Formula	Symmetry	System	Functional	Remark	Result
cubic Y2O3	Ia-3	Ge on Y's site next to a vacancy of O, charge 0, spin 1/2, on the Y site with 6 O at a mean 2.28 Å, about C1 symmetry, nucleus: Ge with 2 O at 1.92 Å, part of the defect and with the most spin	r2SCAN on HSE06 geometries	this charge is never the stable one	nuclear quadrupole coupling constant CQ of ⁷³Ge 31.4 MHz; net unpaired spin inside the atomic Voronoi polyhedron 0.383 electrons
hexagonal GaN	-	potassium-on-gallium substitution (K_Ga), net spin 0 μB at charge +2 and 1 μB at charge +1	r2SCAN + one-dimensional multiphonon theory with HSE06 coupling	the spin is unsure; may be a broken-symmetry spin state; the carrier changes its orbital on the way; one charge would lose its carrier to a band; from an extrapolated curve; such values missed their lab check badly, and real capture can be far faster	hole capture cross-section σp at 300 K via direct multiphonon emission, defect charge q = +1 before capture 5.9e-19 cm²
amorphous SiO2 with 1.4 free OH per nm²	-	one impact of a neutral 5 eV F atom, incident along the normal, on a line that passes 0.34 Å from O 0.6 Å below the top and 1.46 Å from Si 1.2 Å below the top, slab at 0 K, depths below the host's highest atom, negative above it	r2SCAN molecular dynamics	one trajectory, not a mean; a learned potential made the glass	shortest projectile–atom distance in the 87.7 fs snapshot 1.94 Å; shortest projectile–atom distance in the 120.3 fs snapshot 1.83 Å; shortest projectile–atom distance in the 160.6 fs snapshot 1.69 Å; shortest projectile–atom distance in the 199.6 fs snapshot 1.69 Å
amorphous oxide of In and Ga in the atomic ratio 2:1	-	O atom (bonded to 2 In and 1 Ga; to 3 In and 1 Ga without the defect; 3.72 Å from the defect) at interstitial H (charge +1; as a hydroxyl; nearest metals In at 2.6 Å, Ga at 2.6 Å, In at 2.7 Å, In at 2.8 Å and In at 3.5 Å)	r2SCAN meta-GGA	not checked against measurements; a learned potential made the glass; without the cell's charged background, about 0.2 eV higher per unit of positive charge; with the core hole its sign may differ	initial-state O 1s core-level binding energy shift relative to the O average in the defect-free film 0.02 eV; O 1s binding energy shift in the initial-state approximation, relative to the same atom without the defect -0.01 eV
hexagonal SiC	P6₃mc	vanadium on the silicon sublattice at the Si core of a vacancy-type Frank partial, 4H polytype, Burgers vector 1/4[0001], line along ⟨11-20⟩, fault plane (0001), lowest core structure found, one defect per 12.3 Å of line	r2SCAN meta-GGA	this method missed its lab check in Si	defect–dislocation binding energy for q = 0, positive for attraction 1.25 eV; defect–dislocation binding energy for q = +1, positive for attraction 1.15 eV; defect–dislocation binding energy for q = -1, positive for attraction 1.40 eV
amorphous Ga-Zn oxide (Ga:Zn = 1:1)	-	O atom (bonded to 2 Ga and 1 Zn; 3.23 Å from the defect) at an O vacancy (charge 0; the missing O was bonded to 2 Ga and 1 Zn; nearest metals Zn at 1.5 Å, Ga at 1.6 Å, Ga at 2.5 Å, Zn at 3.0 Å and Ga at 3.3 Å)	LAK on r2SCAN geometries	such values missed their lab check; a learned potential made the glass	NQCC C_Q for ¹⁷O 5.53 MHz
initially unpassivated silicon (111), 2×2 adatom model with rest atoms, after adsorbing 1.3 chlorine atoms per nm²	-	removal of one surface atom as SiCl2(g), 1.53 nm² cell	rev-vdW-DF2//r2SCAN+rVV10	not checked against measurements; an upper bound	removal energy at the easiest site found, with any ligands taken from the surface 4.09 eV
MoCl4 adsorbed on Si-terminated tetragonal MoSi2(112) precovered with 5.6 I per nm²	-	1.24 nm² cell	optB88-vdW//rev-vdW-DF2	the same calculation in rev-vdW-DF2 missed its lab check on clean surfaces; the surface itself rearranges; the layer rearranges into a higher form than its reference, and a lower one may exist; the search may have missed a lower arrangement of the layer	adsorption energy E_ads (negative = bound) -0.57 eV
monoclinic ZrO₂	-	iron-on-zirconium substitution (Fe_Zr), charge -2, spin 2, about C1 symmetry, nucleus: Zr with 7 O at 1.96 to 2.34 Å, 3.87 Å from the atom with the most spin	r2SCAN on HSE06 geometries	not checked against measurements	quadrupolar coupling constant of ⁹¹Zr -21.7 MHz
amorphous oxide of In and Zn in the atomic ratio 2:1	-	O atom (bonded to 3 In and 1 Zn at 1.99 to 2.23 Å), defect-free, quenched sample 8	HSE06 on r2SCAN geometries	such values missed their lab check; a learned potential made the glass; the sign means little, as η is near 1	NQCC C_Q for ¹⁷O -2.71 MHz
Mo(CH₂CHCH₂)₃(N(CH₃)₂) + SiH₃CH₂CHCH₂ product channel of the gas-phase Mo(CH₂CHCH₂)₄ + SiH₃N(CH₃)₂ reaction	-	-	ωB97M-V//ωB97X-D3(BJ)	not checked against measurements	enthalpy of reaction at 298 K 81.9 kJ/mol; ΔG_rxn (100 °C, 1 bar) 67.1 kJ/mol; ΔG_rxn (200 °C, 1 bar) 63.7 kJ/mol; ΔG_rxn (300 °C, 1 bar) 60.3 kJ/mol; ΔG_rxn (400 °C, 1 bar) 57.0 kJ/mol
an intermediate of the gas-phase oxidative addition Pt(CH3)2 + PH3 → PtH(CH3)2(PH2)	-	singlet, with both the old and the new bonds	ωB97X-D3(BJ)	-	entropy difference ΔS vs. free reactants (298 K, 1 bar) -147.0 J/(mol K); Hirshfeld charge of the first reactant fragment -0.07 e
low-k organosilicate glass (SiCOH) with a 1:3 CH3:Si ratio (Si₃₀C₁₀O₅₅H₃₀ supercell)	-	reaction Si-CH3 + HBr → Si-Br + CH4 of one molecule with one Si-CH3 bond, at the bond with the lowest transition state found	PBE0-D3(BJ) on r2SCAN+rVV10 geometries	barely checked against measurements; the glass is a bond-switching model; probably about 0.2 eV too low, to judge by coupled cluster on molecules	activation energy relative to the molecule's lowest-energy state next to the bond 1.78 eV
Mg solute at the Σ = 27 (115)[11̄0] symmetrical tilt boundary in face-centred cubic Cu	-	substituting for Cu, 1.0 solute atoms per nm²	r2SCAN meta-GGA	may depend on the cell's size	shortest Mg-Cu contact 2.58 Å; Mg solute Bader net charge 1.59 e; change in grain boundary normal expansion with respect to the clean boundary 0.05 Å
gas-phase EI fragmentation SnF₄(PH₃) + e⁻ → [SnF₃(PH₃)]⁺ + F + 2e⁻	-	-	CCSD(T)//ωB97X-D3(BJ)	not checked against measurements	0 K thermochemical threshold energy 12.41 eV
inward diffusion of F at the Ni-terminated δ-Ni2Si(100) surface	-	axes b < a < c, the most weakly bound atom of an adsorbed layer of 9.6 F atoms/nm² (5 per cell), with the others left on the surface, from its most stable site on the surface to that up to 2.15 Å deep	rev-vdW-DF2	not checked against measurements; the layer reconstructs the surface, and other reconstructions may be lower; metastable, as a structure with another adatom moved lies lower; the saddle leads to a state with another adatom moved	overall energy barrier without zero-point correction 2.64 eV; ZPE-corrected barrier minus uncorrected barrier -0.03 eV; ν0(300 °C) 6.2e+12 s⁻¹
amorphous Ga-Zn oxide (Ga:Zn = 1:2)	-	O atom (neighbours Zn at 1.92 Å (which has 4 O), Zn at 1.93 Å (4 O), Zn at 2.02 Å (3 O), Zn at 2.06 Å (5 O); 3.53 Å from the defect) at an O vacancy (charge 0; the missing O was bonded to 1 Ga and 3 Zn; nearest metals Zn at 1.7 Å, Zn at 1.8 Å, Zn at 1.9 Å, Ga at 3.0 Å and Zn at 3.2 Å), 1 eV broadening, energy scale calibrated to ZnO's measured peak	LAK with a full core hole on r2SCAN geometries	such values missed their lab check; a learned potential made the glass; includes a lasting rearrangement of the glass	onset energy of the oxygen K-edge NEXAFS spectrum at the 0.25 Mb level 531.72 eV; spectral centroid Ec of the oxygen K-edge absorption in the range 528 to 548 eV 538.60 eV; O K-edge NEXAFS peak position (1st of 2) 537.0 eV; O K-edge absorption peak energy (2nd of 2 peaks) 545.7 eV
zinc-doped InAlP₂ (P-4m2) with [Zn_In] = 1.4×10²¹ cm⁻³ (12.5% of that sublattice)	-	ordered alloy, periodic array of neutral dopants, at the undoped r2SCAN lattice, no spin-orbit coupling	HSE06 on r2SCAN geometries	this method missed its lab check	m_opt (pristine host, rigid-band model, equal hole density) 0.667 m_e; bare plasma energy for the same number of holes in the rigid bands of the undoped host 1.68 eV
zircon-type HfSiO₄	-	boron-on-silicon substitution neighboring a phosphorus-on-silicon substitution (B_Si–P_Si), charge -1, spin 1/2, about C1 symmetry, nucleus: O with 1 P at 1.60 Å and 2 Hf at 2.21 to 2.28 Å, 1.6 Å from the atom with the most spin	HSE06 hybrid DFT	this charge is never the stable one	p-orbital spin population in the atom's PAW sphere 0.014 electrons
monoclinic Ga₂O₃	-	cadmium-on-gallium substitution (Cd_Ga), in its lowest form at each charge	HSE06 hybrid DFT	the supercell may bias an open shell's anisotropy; it may have changed its form; not checked against measurements	(+1/0) charge transition level above the VBM at +2% biaxial strain in the (001) plane 0.402 eV
orthorhombic MoN	Pnma	boron trapped by the molybdenum vacancy, B next to 3 N	r2SCAN meta-GGA	-	lowest of the three local vibrational mode energies of B (host atoms fixed) 92 meV; intermediate ħω of the three localized B modes in a rigid host lattice 103 meV; highest vibrational mode energy ħω of B (host atoms fixed) 105 meV
amorphous In-Ga-Zn-O (In:Ga:Zn = 2:1:2)	-	O atom (bonded to 3 In; 3.06 Å from the defect) at an O vacancy holding one H (charge -1; as H on metal; the missing O was bonded to 2 In and 1 Ga; nearest metals Ga at 1.6 Å, In at 1.6 Å, In at 2.8 Å, Ga at 3.2 Å and Zn at 3.5 Å)	r2SCAN meta-GGA	not checked against measurements; a learned potential made the glass; it may ionize in a larger cell; metals trap two of the electrons, and in HSE06 such forms are almost never as stable as charge +1; without the cell's charged background, about 0.2 eV higher per unit of positive charge; with the core hole its sign may differ	initial-state O 1s core-level binding energy shift relative to the O average in the defect-free film 0.04 eV; O 1s binding energy shift in the initial-state approximation, relative to the same atom without the defect 0.37 eV
Al_Ga near the a-Al₂O₃/a-InGaZnO₄ interface	-	2.2 Å into the amorphous InGaZnO4 from interface 1, at a site bonded to 5 O, Fermi level at the VBM of amorphous InGaZnO4, against fcc Al and α-Ga	HSE06 hybrid DFT	one site in one model; a hybrid's energy for a metal is a doubtful reference; not checked against measurements	formation energy of the 0 charge state -2.88 eV
hydroxylated α-Al₂O₃(0001) (15.3 bridging OH/nm²)	-	ordered monolayer of the aminosilane C15H36N2Si (O-H* + R-SiMe2(NMe2) → O-SiMe2R* + HNMe2, R = 11-aminoundecyl), 2.56 molecules per nm², 2 per cell	rev-vdW-DF2	this kind of calculation missed its lab check	molecular layer thickness, taken as the vertical distance from the uncoated surface's top atom to the layer's top atom, H not counted 10.4 Å